| compound | space group | method | result |
|---|---|---|---|
| CaPt2Zn3 | P6/mmm | r2SCAN | mean Bader charge (Ca) 1.45 e; mean Bader charge (Pt) -1.17 e; mean Bader charge (Zn) 0.30 e |
| CaAu2Al5 | Immm, no. 71 | r2SCAN | mean Bader charge (Ca) 1.43 e; mean Bader charge (Au) -3.50 e; mean Bader charge (Al) 1.11 e |
| Sc6As2P3Te | C2/m | r2SCAN | mean Bader charge (Sc) 1.68 e; mean Bader charge (As) -1.69 e; mean Bader charge (P) -1.81 e; mean Bader charge (Te) -1.26 e |
| Lu2MoO6 | C2/c, no. 15 | r2SCAN | mean Bader charge (Lu) 2.25 e; mean Bader charge (Mo) 2.80 e; mean Bader charge (O) -1.22 e |
| C12H16AuNS | P-1, no. 2 | r²SCAN+rVV10 | mean Bader charge (N) -1.50 e; mean Bader charge (H) 0.03 e; mean Bader charge (Au) 0.24 e; mean Bader charge (C) 0.09 e; mean Bader charge (S) -0.24 e |
| CaY5N6 | C2/m, no. 12 | r2SCAN | mean Bader charge (Ca) 1.44 e; mean Bader charge (Y) 1.97 e; mean Bader charge (N) -1.88 e |
| Y6ZnSe5 | C2/m | r2SCAN | mean Bader charge (Y) 1.70 e; mean Bader charge (Zn) -2.26 e; mean Bader charge (Se) -1.58 e |
| KHf2N3 | Cmcm, no. 63 | r2SCAN | mean Bader charge (K) 0.76 e; mean Bader charge (Hf) 2.32 e; mean Bader charge (N) -1.80 e |
| LiMgBeH5 | C2/c, no. 15 | r2SCAN | mean Bader charge (Li) 0.91 e; mean Bader charge (Mg) 1.68 e; mean Bader charge (Be) 1.64 e; mean Bader charge (H) -0.84 e |
| NH4AgMoS4 | I-4 | r²SCAN+rVV10 | mean Bader charge (Ag) 0.39 e; mean Bader charge (Mo) 1.57 e; mean Bader charge (N) -1.14 e; mean Bader charge (H) 0.49 e; mean Bader charge (S) -0.69 e |
| CoAlSi | F-43m | r2SCAN | mean Bader charge (Co) -1.88 e; mean Bader charge (Al) 2.07 e; mean Bader charge (Si) -0.19 e |
| CsClO2 | Cmcm, no. 63 | r2SCAN | mean Bader charge (Cs) 0.90 e; mean Bader charge (Cl) 0.92 e; mean Bader charge (O) -0.91 e |
| Ag4Au4Al | I4/mmm, no. 139 | r2SCAN | mean Bader charge (Ag) 0.13 e; mean Bader charge (Au) -0.56 e; mean Bader charge (Al) 1.71 e |
| Tl3BiSc2Se6 | C2/m, no. 12 | r²SCAN+rVV10 | mean Bader charge (Tl) 0.57 e; mean Bader charge (Bi) 1.17 e; mean Bader charge (Sc) 1.80 e; mean Bader charge (Se) -1.08 e |
| LaPtGaSi | Cmcm, no. 63 | r2SCAN | mean Bader charge (La) 1.57 e; mean Bader charge (Pt) -1.86 e; mean Bader charge (Ga) -0.51 e; mean Bader charge (Si) 0.81 e |
| Ag3PbBr2F6 | C2/m, no. 12 | r2SCAN | mean Bader charge (Ag) 0.79 e; mean Bader charge (Pb) 2.44 e; mean Bader charge (Br) -0.32 e; mean Bader charge (F) -0.70 e |
| C18H12N2O6 | P-1, no. 2 | r²SCAN+rVV10 | mean Bader charge (C) 0.14 e; mean Bader charge (H) 0.11 e; mean Bader charge (O) -0.74 e; mean Bader charge (N) 0.33 e |
| MgGaSb | Pnma, no. 62 | r2SCAN | mean Bader charge (Mg) 1.55 e; mean Bader charge (Ga) 0.08 e; mean Bader charge (Sb) -1.63 e |
| Y2(CO3)3 | I213 | r2SCAN | mean Bader charge (Y) 2.35 e; mean Bader charge (C) 2.39 e; mean Bader charge (O) -1.32 e |
| RbNa2BS3 | Pmmn, no. 59 | r²SCAN+rVV10 | mean Bader charge (Rb) 0.84 e; mean Bader charge (Na) 0.85 e; mean Bader charge (B) 1.74 e; mean Bader charge (S) -1.43 e |
| C6H6As2Cl4N2 | P-1 | r²SCAN+rVV10 | mean Bader charge (C) 0.24 e; mean Bader charge (H) 0.07 e; mean Bader charge (As) 1.45 e; mean Bader charge (N) -1.37 e; mean Bader charge (Cl) -0.51 e |
| VF3 | I41/a, no. 88 | r²SCAN+U | mean Bader charge (V) 2.16 e; mean Bader charge (F) -0.72 e |
| Tb2Ni12P7 | P-6, no. 174 | r2SCAN | mean Bader charge (Tb) 1.60 e; mean Bader charge (Ni) 0.11 e; mean Bader charge (P) -0.64 e |
| LaAgAl4Ge2 | R-3m | r2SCAN | mean Bader charge (La) 1.47 e; mean Bader charge (Ag) -3.23 e; mean Bader charge (Al) 1.59 e; mean Bader charge (Ge) -2.31 e |